Calculated properties

3-atom W cluster on Ru(0001), with a full layer of H in fcc hollows, lowest-energy isomer located, incl. any surface reaction | GGA-PBEsol (remark: the same calculation in r2SCAN+rVV10 missed its lab check; it reacts with the surface, and a lower structure may well be missing) | binding energy per atom relative to isolated adatoms (positive = bound): 1.75 eV | E/atom above the bulk metal: 1.54 eV | cohesive energy per atom of the adsorbed cluster, including its bonding to the surface, vs. free atoms (positive = bound): 7.61 eV
gas-phase electron-impact dissociative ionization GaFCl2 + e⁻ → F⁺ + GaCl2 + 2e⁻ | CCSD(T)//ωB97X-D3(BJ) (remark: not checked against measurements) | reaction threshold energy from thermochemistry at 0 K: 22.61 eV
(20-23) twin boundary in WC-type WC | LAK + Landauer transport (remark: the same calculation in r2SCAN missed its lab check on pure metals' clean boundaries) | ASR (area-specific resistance): 5.99 fΩ m² | R̄: 55.5 % | conductance per area from the Landauer formula: 0.09270 ×10¹⁵ S/m²
second transition state in the aqueous cleavage of the Si-O bond of Si(OH)2-O in the ring Si(OH)2O(Si(OH)2O)3 (a cluster model of SiO2) by HF2⁻, 3 further explicit waters, etchant at 1 mol/L, associative path; at this point: H transfer | B3LYP-D4/C-PCM | silicon–oxygen separation along the bond to the leaving group: 1.653 Å | unsigned wavenumber of the imaginary mode: 86 1/cm
dication [Y(H3SiO4)(H2O)7]²⁺ in water, dodecahedral, singlet, ligand bound by 1 O, protonated at O ×3; ligand, in any protonation state: silicate | B3LYP-D4/C-PCM with 12 explicit outer waters | avg. d(Y–O_ligand): 2.252 Å | mean Y–O(H2O) bond length: 2.458 Å | hydrogen-bond number N_HB (donor: solute, acceptor: outer waters): 13 | H-bond count with outer waters (solute as acceptor): 7
polar orthorhombic (Pca21) HfO2 with La on 12.5% of the cation sites and Nb on 12.5% of the cation sites, stress-free, one quasi-random Hf24La4Nb4O64 cell, uniform polarization reversal through the tetragonal structure | r²SCAN+rVV10 | mean distance moved by the anions relative to the cations: 0.551 Å | average effective charge carried by an anion during switching: -1.97 e
gas-phase dissociative electron attachment e⁻ + GeH3(NEtMe) → GeH2(NEtMe)⁻ + H | CCSD(T)//ωB97X-D3(BJ) (remark: not checked against measurements) | reaction threshold energy from thermochemistry at 0 K: 1.83 eV
non-crystalline Ga-Zn oxide of metal composition Ga:Zn = 1:2, 18 O atoms (those within 4 Å of the defect) at an O vacancy holding two H (charge 0; as two H on metals; the missing O was bonded to 2 Ga and 1 Zn; nearest metals Ga at 1.8 Å, Zn at 2.0 Å, Zn at 2.5 Å, Zn at 2.6 Å and Zn at 3.5 Å) | r²SCAN (remark: not checked against measurements; a learned potential made the glass; includes a lasting rearrangement of the glass) | mean initial-state chemical shift in O 1s binding energy with respect to the same sites in the defect-free host: -0.17 eV